| Crystal | Symmetry | System | Method | Remark | Result |
|---|---|---|---|---|---|
| CGePbSn | P3m1 | - | r2SCAN | doubtful | electronic DOS in a window of about ±0.2 eV centered on the Fermi energy 0.211 states/eV per atom |
| S4SnTi | P2/m | - | rVV10 | - | V/N 21.7 Å3/atom |
| AgCuO6Ta2 | R32 | - | PBE | doubtful: it includes the strain energy of another functional's geometry | ΔHf -1.94 eV atom⁻¹ |
| HfO4V | Pc | ISPIN = 1 | RPBE | doubtful: it includes the strain energy of another functional's geometry | relative energy vs. FM start 261.8 meV per V atom |